Compound  Symmetry  System  Method  Remark  Result  observed
orthorhombic CsAlSTe  #25  -  DFT-PBEsol  -  density of states within about 0.2 eV of the Fermi level 0.093 states/eV per atom  -
TiHf2CN2  P-3m1  -  r²SCAN+rVV10  -  density of states within about 0.2 eV of the Fermi level 0.320 states/eV per atom  -
orthorhombic VNbO4  #65  -  vdW-DF-C09  -  density of states within about 0.2 eV of the Fermi level 0.588 states/eV per atom; spin polarisation near the Fermi level 83.81 %; largest spin moment on one atom 1.562 μB  -
trigonal HfWN2  #164  +1% biaxial strain in the (10-10) plane  DFT-PBEsol  -  density of states within about 0.2 eV of the Fermi level 0.210 states/eV per atom; mean Fermi velocity 4.233 10⁵ m/s; energy relative to the unstrained cell 4.252 meV/atom; mean in-plane stress, positive in tension 6.528 GPa  -
monoclinic NbWMo2  #6  +3% biaxial strain in the (001) plane  DFT (LDA)  -  density of states within about 0.2 eV of the Fermi level 0.456 states/eV per atom  -
cubic VZn3  #221  -  DFT-PBE  -  density of states within about 0.2 eV of the Fermi level 0.510 states/eV per atom; mean Fermi velocity 3.547 10⁵ m/s; Drude plasma energy (mean over directions) 3.834 eV; resistivity times mean free path, ρλ (mean over directions) 14.62 10⁻¹⁶ Ω m²  -
tetragonal ThRu2Si2  #139  -  MS2  -  density of states within about 0.2 eV of the Fermi level 0.467 states/eV per atom  -
orthorhombic Ru3Ir2NiCu2  #21  -  WC  -  density of states within about 0.2 eV of the Fermi level 1.199 states/eV per atom  -
hexagonal RbC8  #191  -2% biaxial strain in the (0001) plane  PBE+D3  -  density of states within about 0.2 eV of the Fermi level 0.228 states/eV per atom; mean in-plane stress, positive in tension -13.99 GPa  -
hexagonal Ti2SiC  #187  -  DFT (LDA)  -  density of states within about 0.2 eV of the Fermi level 0.368 states/eV per atom; mean Fermi velocity 4.104 10⁵ m/s  -
hexagonal Ti3Co3GeSi2  #174  -1.2% uniaxial strain along [1-100]  revTPSS  -  density of states within about 0.2 eV of the Fermi level 0.686 states/eV per atom  -
hexagonal VMoSe4  #187  -  r²SCAN+rVV10  -  density of states within about 0.2 eV of the Fermi level 0.088 states/eV per atom; spin polarisation near the Fermi level -43.07 %; largest spin moment on one atom 1.091 μB  -
orthorhombic LaAg2  #74  +2% biaxial strain in the (010) plane  PBEsol+D3(BJ)  -  density of states within about 0.2 eV of the Fermi level 0.871 states/eV per atom  -
bcc In  -  -1% uniaxial strain along [111]  revPBE+SOC  -  density of states within about 0.2 eV of the Fermi level 0.472 states/eV per atom; mean Fermi velocity 14.42 10⁵ m/s  -
tetragonal HfTiNbN3  #107  +1% uniaxial strain along [110]  DFT-PBE  -  density of states within about 0.2 eV of the Fermi level 0.388 states/eV per atom  -
Mo2Co  Fm-3m  -  DFT (LDA)  not the ground state  density of states within about 0.2 eV of the Fermi level 1.390 states/eV per atom; mean Fermi velocity 3.194 10⁵ m/s; spin polarisation near the Fermi level 4.18 %  -
L12 Pt3Fe  #221  -  AM05  not the ground state  density of states within about 0.2 eV of the Fermi level 1.179 states/eV per atom; mean Fermi velocity 2.950 10⁵ m/s; spin polarisation near the Fermi level -37.85 %; largest spin moment on one atom 3.185 μB  ordered moment = 3.3 μB (for Fe)
tetragonal La2FeAlO6  #123  at 5 GPa  DFT-PBE  -  density of states within about 0.2 eV of the Fermi level 0.264 states/eV per atom; spin polarisation near the Fermi level -57.62 %  -
orthorhombic Cs4Sn3S3  #42  -  DFT-PBEsol  doubtful  density of states within about 0.2 eV of the Fermi level 0.313 states/eV per atom  -
hexagonal TiCu  #194  -  rVV10  -  density of states within about 0.2 eV of the Fermi level 1.618 states/eV per atom; mean Fermi velocity 1.586 10⁵ m/s; spin polarisation near the Fermi level -32.64 %; elastic constant C11 105.0 GPa; elastic constant C12 119.6 GPa; elastic constant C13 87.51 GPa  -
orthorhombic FeCoPtNi  #47  -1% uniaxial strain along [010]  DFT-PBE  -  density of states within about 0.2 eV of the Fermi level 0.673 states/eV per atom; spin polarisation near the Fermi level -39.49 %; largest spin moment on one atom 2.883 μB  -
monoclinic Sn2Pb3Si3  #6  -2.4% biaxial strain in the (001) plane, other dimensions held  SCAN  -  density of states within about 0.2 eV of the Fermi level 0.372 states/eV per atom  -
tetragonal MnFeNi6  #123  +2.4% biaxial strain in the (110) plane, other dimensions held  PW91  -  density of states within about 0.2 eV of the Fermi level 0.793 states/eV per atom; spin polarisation near the Fermi level -40.93 %; largest spin moment on one atom 3.391 μB  -
tetragonal InGaN2  #123  at 20 GPa  DFT-PBE  doubtful  density of states within about 0.2 eV of the Fermi level 0.065 states/eV per atom  -